1. Pa(SO4)2Br (P-3m1): r2SCAN shifted to the HSE06 gap with spin–orbit coupling refractive index at 589 nm (across c) 2.01, refractive index at 589 nm (along c) 2.52
2. Bi(TeO3)F (P21/m): r2SCAN shifted to the HSE06 gap refractive index at 589 nm (along a) 1.85, refractive index at 589 nm (perpendicular to the ab plane) 2.02, refractive index at 589 nm (along b) 2.04
3. BiCo2BP2O10 (P21/m): r2SCAN+U shifted to the HSE06 gap refractive index at 589 nm (at 17° from c) 1.85, refractive index at 589 nm (along b) 1.87, refractive index at 589 nm (at 35° from a) 1.87
4. Tl3BiNp2O9 (P-3m1): r2SCAN shifted to the HSE06 gap refractive index at 589 nm (across c) 2.77, refractive index at 589 nm (along c) 2.78
5. K2SrCd2S4 (C2/m): r2SCAN+rVV10 shifted to the HSE06 gap refractive index at 589 nm (at 12° from c) 2.16, refractive index at 589 nm (along b) 2.19, refractive index at 589 nm (at 32° from a) 2.21
6. CsErSnI6 (P312): r2SCAN+rVV10 shifted to the HSE06 gap refractive index at 589 nm (across c) 2.22, refractive index at 589 nm (along c) 2.12
7. K3Cu3P2 (R-3m): r2SCAN shifted to the HSE06 gap refractive index at 589 nm (across c) 3.60, refractive index at 589 nm (along c) 2.70
8. PtPTe (Pbcn): r2SCAN+rVV10 shifted to the HSE06 gap refractive index at 589 nm (along a) 4.51, refractive index at 589 nm (along b) 4.52, refractive index at 589 nm (along c) 4.58
9. LaSiF7 (P21/c): r2SCAN shifted to the HSE06 gap refractive index at 589 nm (along b) 1.42, refractive index at 589 nm (nearly perpendicular to the ab plane) 1.43, refractive index at 589 nm (at 8° from a) 1.44
10. C20H12Cd3N2O12 (P-1): r2SCAN+rVV10 shifted to the HSE06 gap refractive index at 589 nm (at 37° from b) 1.63, refractive index at 589 nm (at 52° from a) 2.01, refractive index at 589 nm (at 42° from a) 2.04
11. Fe2ScTiO6 (R3): r2SCAN+U shifted to the HSE06 gap refractive index at 589 nm (across c) 2.50, refractive index at 589 nm (along c) 2.44
12. ordered Sr0.5Ca0.5Se (P63/mmc): r2SCAN+rVV10 shifted to the HSE06 gap refractive index at 589 nm (across c) 2.31, refractive index at 589 nm (along c) 2.38